Simulation summary

- picotpaulite (Fe2S3Tl): v2-sregTM computed bandgap 0.00 eV